(1 1 12) symmetric tilt grain boundary with tilt axis [1-10] in C11b WSi<sub>2</sub> by r²SCAN => shortest Si–Si interatomic distance 2.26 Å, shortest Si-W distance 2.35 Å, shortest W–W interatomic distance 3.08 Å
Σ = 3 (771)/(113) asymmetrical tilt boundary about [1-10] in silicon with the diamond cubic structure by r²SCAN => shortest Si–Si interatomic distance 2.30 Å